Simulation summary

Compound & Space group & Method & Result \\
\hline
GaAl$_4$ & P$\bar{1}$ & PBEsol & a-axis lattice constant 2.888 Å; cell parameter along the b axis 4.919 Å; unit-cell edge length c 6.360 Å \\
BaSrNbTiO$_6$ & P4/nmm & MACE-MPA-0 (machine-learned potential) & K$_0$ 164 GPa \\